Calculated properties

DFT (PBE) run on (001) MoW surface (Imma, no. 74), 4.5 Å thick film finished: electron work function = 4.46 eV
DFT (PBEsol) run on (11-20) FeNi surface (R-3m, no. 166), 7.4 Å thick film finished: electron work function = 4.33 eV
AM05 run on VTiHf2O8 (P-1, no. 2) finished: net magnetic moment μ = 0.08 Bohr magnetons per atom
DFT (r2SCAN) run on (010) Al4GaAs5 surface (Cm, no. 8), 8.0 Å thick film finished: mean nearest-neighbour (NN) spacing = 2.430 angstrom, z_max − z_min of the slab's atomic positions = 6.497 angstrom, minimum distance between any two atoms = 2.418 angstrom
DFT (PBEsol) run on PbCdPd4La2 (P-3m1, no. 164) finished: E_form = -0.67 eV per atom
DFT (r2SCAN) run on AlGaIn2O6 (Cm, no. 8) finished: cell volume per atom = 11.2 Å³ per atom
DFT (PBE) run on rock-salt BaSe (Fm-3m), (001) surface, 10.0 Å film finished: computed lowest direct bandgap = 1.974 eV [expt.: bulk BaSe (NaCl structure, Fm-3m): smallest direct gap = 3.66 eV (2 K, at X)]
AM05 run on Ta2ZrHfS8 (P2/m, no. 10), neutral zirconium-on-tantalum antisite (site 2 of 2), 24-atom simulation cell, with respect to the elemental phases (remark: doubtful: it includes the strain energy of another functional's geometry) finished: ΔE_f = -1.44 eV
DFT (PBE) run on monteponite (cadmium oxide), fluorine-for-oxygen substitution, 1/16 substitution finished: a-axis lattice constant = 4.803 angstrom, doped-site bond distance d_avg, averaged over the 6 nearest neighbours = 2.486 angstrom, relative change in volume per atom = 1.298 %
DFT (r2SCAN) run on GeAsSe, gallium-for-germanium substitution (site 1 of 2) in a sheet, 25% Ga doping (remark: doubtful) finished: ionization potential (IP) = 5.76 eV
DFT-LDA run on Ni3CoSi8 (Pmmm, no. 47) finished: a-axis lattice constant = 3.773 angstrom, cell length b = 5.312 angstrom, unit-cell parameter c = 7.544 angstrom
PET-OMat-S (machine-learned potential) run on CuNiSb2 (P-3m1, no. 164) finished: E_form = -0.15 eV per atom
DFT (PBE) run on Zr2BC (R-3m, no. 166) finished: minimum optical phonon frequency ω_min at the Γ point (imaginary modes negative) = 186.5 cm^-1
DFT (PBE) run on TaVC2 (R-3m, no. 166), neutral vacancy on the vanadium sublattice, 28-atom simulation cell, with respect to the elemental phases finished: ΔE_f = 4.40 eV
PW91 run on HgPbTe2 (R3m, no. 160), 2D sheet, 3-layer (remark: doubtful: the gap is so narrow that the bands may be inverted) finished: electron effective mass m* = 0.06 m0
PET-MAD-S 1.6+D3(BJ) (machine-learned potential) run on Sn2S3Se (Cm, no. 8), 2D sheet, 4-layer finished: energy of cleavage = 0.31 J/m²
DFT (PBEsol) run on (001) CoFe4 surface (C2/c, no. 15), 8.8 Å thick film (remark: doubtful) finished: mean nearest-neighbour (NN) spacing = 2.300 angstrom, z_max − z_min of the slab's atomic positions = 8.019 angstrom, minimum distance between any two atoms = 2.230 angstrom
PBE+D3 run on (10-10) AlCd surface (R-3m, no. 166), 4.3 Å thick film finished: E_surf = 0.81 J/m²
MACE-MPA-0 (machine-learned potential) run on (100) NiPtGe2 surface (Pmn2_1, no. 31), 5.3 Å thick film finished: E_surf = 1.17 J/m²
PET-OMat-S+D3(BJ) (machine-learned potential) run on (11-20) Na2ClBr surface (R-3m, no. 166), 4.0 Å thick film finished: E_surf = 0.39 J/m²
DFT (PBE) run on Ge2SnSi3N8 (Pm) (remark: doubtful: it includes the strain energy of another functional's geometry) finished: ΔH_mix relative to GeSi2N4 (Pm) and GeSn2N4 (Pm) = 99.84 meV atom⁻¹
MACE-MPA-0 (machine-learned potential) run on LaPt2GeSi (P4/nmm), (100) surface, 6.5 Å film finished: E_surf = 1.05 J/m²
DFT (PBEsol) run on Ti2GeO6 (C2, no. 5) (remark: doubtful) finished: a-axis lattice constant = 9.237 angstrom, unit-cell parameter c = 5.947 angstrom, mean bond length at the Ge site for 4-fold coordination = 1.749 angstrom
DFT (PBE) run on NbTaTiC3 (P3m1, no. 156), hafnium-for-titanium substitution, 1/4 substitution finished: electronic density of states near the Fermi level (within about 0.4 eV) = 0.329 states/eV per atom
DFT-LDA run on SnCuAg2 (P2_1/m, no. 11) finished: computed band gap = 0.00 eV
DFT (PBE) run on Sn2AlCuO6 (R3, no. 146), gallium-for-aluminum substitution, 1/4 substitution finished: substitution energy E_sub = 2.78 eV
PBE+D3(BJ) run on AsSbSeTe2 (R3m, no. 160), 2D sheet, 1 ML finished: E_form = -0.04 eV per atom
DFT-LDA run on alpha-magnesium (remark: doubtful) finished: average v_F = 9.374 10⁵ m/s
DFT (PBEsol) run on Co5Fe2 (C2/m, no. 12) finished: electronic density of states near the Fermi level (within about 0.2 eV) = 0.949 states/eV per atom, spin polarisation of the electronic states near the Fermi level = -63.97 %, max. atomic spin moment m_s = 2.488 Bohr magnetons
PBE+D3(BJ) run on GaIn3Se2S2 (P3m1, no. 156), neutral vacancy on the selenium sublattice (site 2 of 2), 32-atom simulation cell, with respect to the elemental phases finished: ΔE_f = 1.96 eV
DFT (PBEsol) run on Sn3CuAu2 (P-3m1, no. 164) finished: a-axis lattice constant = 4.268 angstrom, unit-cell parameter c = 16.04 angstrom, crystal density = 10.68 g cm⁻³, mean nearest-neighbour (NN) spacing = 2.702 angstrom, minimum distance between any two atoms = 2.591 angstrom
DFT (PBEsol) run on PbHfBa2O6 (P4/mmm, no. 123) finished: a-axis lattice constant = 5.952 angstrom, unit-cell parameter c = 4.222 angstrom